At the r²SCAN level, Ag₂MgF₈ (P2₁/c, #14) shows a net moment of 0.00 μB per atom. At the r²SCAN level, Sr₃YO₄ (I4/mmm, #139) shows a bulk modulus of 108 GPa. At the HSE level, FeB2O4 (I-4) shows a computed least direct gap of 3.92 eV, a density of 3.97 g/cm³ and an energy above competing phases of 59 meV/atom. At the r2SCAN+U level, Fe4B6O13 (Cm) shows a shear modulus of 15 GPa and a Young's modulus of 42 GPa. At the r²SCAN level, MgNb₂O₄ (Pnnm, #58) (remark: without LO-TO splitting) shows a top optical phonon of 725 cm⁻¹. At the r2SCAN+U, Reuss's bound at 300 K level, Tm₂Mo₂O₇ (P1, #1) shows a Reuss bulk modulus at 300 K by r2SCAN+U of 152.3 GPa. At the derived from AMSET without the carriers' screening of phonons (r2SCAN's bands fitted to HSE06's, with spin-orbit coupling), and from the phonons' Boltzmann equation (r2SCAN+rVV10) level, Ag₃Au₃Ta₂Te₈ (R3m, #160) (temperature: 300) shows a peak figure of merit with holes at 300 K for the calculated lattice of 0.23. At the r2SCAN+rVV10 level, W₂SiS₆ (Aem2, #39) shows a volume of 22.8 Å³ per atom. According to HSE06+D3, AuAlGeTe4 (I-4) has an energy of formation of -0.19 eV per atom. According to r2SCAN+U, Zr7Ti2O9 (P-62m) has a density of 6.56 g/cm³ and a states at Fermi level of 0.04 per eV per atom. According to Boltzmann equation in the hybrid HSE06, BeCrP2O7 (P21) (temperature: 600) (remark: without scattering by spins) has a mean lattice thermal conductivity in HSE06 at 600 K of 2.3 W/(m K), a lattice thermal conductivity in its worst direction at 600 K by the Boltzmann equation in HSE06 of 1.89 W/(m K) and a ratio of the best direction's lattice thermal conductivity to the worst's at 600 K by the Boltzmann equation in HSE06 of 1.41. At the HSE level, In₂SnO₅ (Cmcm, #63) shows a net moment of 0.00 μB per atom. At the r2SCAN+rVV10 level, CuCo₂P₂N₅ (Cmc2₁, #36) shows an energy of formation of -0.30 eV per atom. According to derived from displacements and Berry phases for the dielectric response (r2SCAN+U+rVV10), Cu2BeO3 (Pmmn) has a lowest polar vibration of 226 cm⁻¹. According to r²SCAN, Lu3Fe2Si3 (Cmcm) has a shear modulus of 83 GPa and a Young's modulus of 196 GPa. At the r2SCAN, for the best-conducting or the mean polarisation level, TiW₃ (Fm3̄m, #225) (remark: above a zero of ε1 at 1.90 eV that is too damped to count) shows an energy of the lowest plasmon for the best-conducting or the mean polarisation of 15.47 eV.